First-principles data

Within r²SCAN, Mg₂HfB₃ in P-3m1 is found to have a formation energy from the elements of -0.56 eV per atom. Ta₁₃VB₄C₁₂ in P-3m1 was studied in r²SCAN, where its net spin moment equals 0.00 Bohr magnetons per atom. KNdTeSe in R3m was studied in HSE (remark: 4f levels left out), where its computed bandgap energy equals 2.02 eV. Cd₂In₂Te₅ (001) in C2 was studied in PET-MAD, on structures that it relaxed and DFT didn't (remark: on (001), S next to Cd, H to Te), where its MLIP activation barrier E_a for dissociation of adsorbed H₂S at MLIP-optimized geometries equals 0.60 eV, its transition-state energy for H₂S dissociation (MLIP energies and geometries) equals -0.17 eV and its co-adsorption energy of neighbouring H₂S fragments from a machine-learning interatomic potential at its own optimised geometries equals -0.28 eV.